DFT results

| Crystal | Space group | Method | Result |
|---|---|---|---|
| Pd(AsF6)2 | P-1 | r2SCAN+rVV10 | elastic constant (C24) 1.8 GPa; elastic constant (C25) 0.6 GPa; elastic constant (C26) -1.3 GPa; elastic constant (C34) -6.4 GPa; elastic constant (C35) 4.0 GPa; elastic constant (C36) -3.0 GPa |
| CoTh6Cl15 | Im-3m | r2SCAN+rVV10 | energy above hull 0.0 meV/atom; cohesive energy 5.08 eV/atom; density 4.81 g/cm³; formation energy with spin-orbit coupling -2.228 eV/atom |
| NbVW6 | Cmmm | r2SCAN | mean Bader charge (Nb) 0.76 e; mean Bader charge (V) 0.86 e; mean Bader charge (W) -0.27 e |
| K3SbBr2F6 | C2/m | r2SCAN shifted to the HSE06 gap | refractive index at 589 nm (along b) 1.48; refractive index at 589 nm (perpendicular to the bc plane) 1.48; refractive index at 589 nm (along c) 1.50 |
| ZnSc4Se2S | P2/m | r2SCAN | absorption of a small sphere in water (400 to 700 nm) 27 μm²/μm³; absorption of a small sphere in water (700 to 1350 nm) 8.5 μm²/μm³ |
| NaIr3B2 | P6/mmm | r2SCAN | mean Bader basin volume (Na) 8.2 Å³; mean Bader basin volume (Ir) 18.9 Å³; mean Bader basin volume (B) 6.6 Å³ |
| Y2Mo4O15 | P2_1/c | r2SCAN + SOC | valence spin splitting 0.00 meV; valence spin splitting coefficient α 0.00 eV Å; conduction spin splitting 0.00 meV; conduction spin splitting coefficient α 0.00 eV Å |
| YIr2PdB | P4/mmm | r2SCAN | states at Fermi level with spin-orbit coupling 0.15 per eV per atom |
| C12H10N4O2 | P21/c | r2SCAN+rVV10 shifted to the HSE06 gap | refractive index at 589 nm (at 9° from a) 1.71; refractive index at 589 nm (nearly perpendicular to the ab plane) 1.98; refractive index at 589 nm (along b) 2.11 |
| Co2CuAl3 | P4/mmm | r2SCAN | reflectance (450 nm) 39 %; reflectance (550 nm) 45 %; reflectance (633 nm) 52 %; reflectance (650 nm) 54 % |
| CoPt7 | Fm-3m | r2SCAN | states at the Fermi level 0.94 per eV per atom |
| C30H28N2NiS4 | P-1 | r2SCAN+rVV10 | shear modulus 3.5 GPa; Young's modulus 9.5 GPa; Poisson ratio 0.37; density 1.53 g/cm³; hydrostatic bulk modulus 11.3 GPa; universal anisotropy index 3.7 |
| PbReO4Cl | C2/m | r2SCAN+rVV10 shifted to the HSE06 gap | refractive index at long wavelengths 1.97; electronic permittivity 3.90; refractive index at 589 nm 2.03; birefringence at long wavelengths 0.111; birefringence at 589 nm 0.125; Abbe number 22 |
| tellurium | R-3m | r2SCAN+rVV10 | absorption of a small sphere in water (400 to 700 nm) 1.5 μm²/μm³; absorption of a small sphere in water (700 to 1350 nm) 0.24 μm²/μm³ |
| PtAg2Au2 | P-1 | r2SCAN | resistivity times mean free path along worst axis 16.6 ×10⁻¹⁶ Ω m² |
| Ba12Pd5In | Immm | r2SCAN | formation energy -0.41 eV per atom |